Calculated properties

r2SCAN run on N vacancy near the interface of SiO2 on Si3N4 (model 2), within a-Si3N4, 1.2 Å beyond interface 2, first shell of 3 Si (remark: one site in one model; a metastable level in HSE06; the same calculation in HSE06 missed its lab check) finished: (0/-1) charge transition level above the VBM of amorphous Si3N4 = 0.87 eV